Computed values

We ran r2SCAN ΔSCF on r2SCAN+rVV10 geometries on an O atom (bonded to N, and to Si of the surface) of intact adsorbed Co(CO)3(NO) on bare, unpassivated NiSi(010) (space group No. 62, Pnma setting, b shortest) (coverage 0.89 per nm²) (remark: not checked against measurements; the thin slab distorts; the surface is metastable, as it has a lower form; partly dissociated, with a bond stretched by over 18%; a bond of the surface opens) and found that its O 1s core-electron binding energy shift (ΔCEBE) relative to O bound to N in an isolated Co(CO)₃(NO) molecule once the adsorbate-free substrate's work function is added is -4.42 eV, its O 1s CLS in the initial-state approximation, relative to O bonded to N in gas-phase Co(CO)₃(NO), after addition of the adsorbate-free slab's work function is -2.18 eV and its core-hole screening part of the O 1s CLS relative to O bonded to N in an isolated Co(CO)₃(NO) molecule, with the pre-adsorption surface work function added to the binding energy is -2.24 eV. When an O atom (bonded to 3 Hf at 2.09 to 2.12 Å; 3.2 Å from the defect's centre; 2.4 Å into the amorphous HfO2 from the interface) at a Si dangling bond (backed by three Si) with added Cl (charge 0; 0.3 Å into the amorphous HfO2 from the interface) in a stack of HfO₂ on (001) silicon is calculated with PBEsol ΔSCF on HSE06 geometries (remark: atoms' shifts narrowly missed their lab check; one small model of the interface), the O 1s BE shift vs. the same atom without the defect is -0.08 eV, the O 1s initial-state shift referenced to the same atom without the defect is -0.11 eV and the O 1s chemical shift due to final-state effects, relative to the same atom in the defect-free system is 0.03 eV. When an O atom (neighbours Zn at 1.96 Å (which has 4 O), Zn at 2.05 Å (4 O), In at 2.07 Å (5 O), Zn at 2.36 Å (5 O), Zn at 2.44 Å (5 O)) in a-In-Zn-O (cation ratio In:Zn = 1:3) (defect-free, quenched sample 2) is calculated with HSE06 ΔSCF on r2SCAN geometries (remark: not checked against measurements; a learned potential made the glass), the ΔBE(O 1s) relative to the O mean in the defect-free film is 0.08 eV. When an O atom (of a hydroxyl; neighbours Ga at 1.90 Å (which has 4 O), Zn at 2.14 Å (4 O), Zn at 2.33 Å (4 O); H at 0.989 Å; 0.99 Å from the defect) at interstitial H (charge +1; as a hydroxyl; nearest metals Ga at 2.4 Å, Ga at 2.6 Å, Zn at 2.6 Å, Zn at 2.6 Å and Zn at 2.6 Å) in a-Ga-Zn-O (cation ratio Ga:Zn = 1:1) is calculated with LAK ΔSCF on r2SCAN geometries (remark: a learned potential made the glass; includes a lasting rearrangement of the glass; without the cell's charged background, about 0.2 eV higher per unit of positive charge), the ΔBE(O 1s) relative to the O mean in the defect-free film is 1.25 eV.